| compound | symmetry | case | functional | remark | Voronoi spin population of the atom [electrons] |
|---|---|---|---|---|---|
| 3C-silicon carbide | F-43m, cubic | Ni$_{Si}$, 3C polytype, charge -1, spin 3/2, about Td symmetry, nucleus: Si with 4 C at 1.85 to 1.90 Å, 3.07 Å from the atom with the most spin, mean of 12 alike | PBEsol on HSE06 geometries | - | 0.022 |
| monoclinic HfO2 | P21/c | Ti on Hf's site next to interstitial O, charge +1, spin 1/2, about C1 symmetry, nucleus: O with 2 Hf at 2.05 to 2.07 Å and 1 Ti at 2.08 Å, 3.19 Å from the atom with the most spin | r2SCAN on HSE06 geometries | - | 0.017 |
| HZO | Pc, monoclinic | (N$_{O}$–Ta$_{Hf}$) defect complex, polar orthorhombic phase, Hf and Zr in alternate (001) planes, charge +1, spin 1/2, on the O site with 2 Hf and 1 Zr at a mean 2.11 Å, about C1 symmetry, nucleus: Hf with 6 O at 2.03 to 2.24 Å and 1 N at 2.25 Å, 2.25 Å from the atom with the most spin | PBEsol on HSE06 geometries | this charge is never the stable one | -0.005 |
| diamond cubic Si | Fd-3m | Sn on Si's site next to interstitial Cu, charge 0, spin 1/2, about C2v symmetry, nucleus: Si with 4 Si at 2.36 to 2.38 Å and 1 Cu at 2.77 Å, 2.77 Å from the atom with the most spin | PBEsol on HSE06 geometries | probably depends on the cell's size | 0.014 |